Calculated properties

Calculations on an O atom (neighbours In at 2.18 Å (which has 6 O), In at 2.18 Å (6 O), In at 2.39 Å (6 O), In at 2.50 Å (6 O)) in a-InZnO (In:Zn = 5:1) (defect-free, melt-quenched sample 2, broadened by 1 eV, energy scale aligned to the experimental peak of ZnO) with r²SCAN with a full core hole (remark: not checked against measurements; a learned potential made the glass) yield a cross section at the 1st of 3 maxima in the O K-edge NEXAFS spectrum of 1.11 Mb, a σ$_{abs}$ at O K-edge peak 2 of 3 of 0.73 Mb and an oxygen K-edge X-ray absorption cross section at peak 3 of 3 of 0.74 Mb.